First-principles data

Task: estimate the RPBE result for rhombohedral Li2TiWO6 (R3).
Answer: harmonic average of the effective mass of holes over crystal directions 1.936 m_0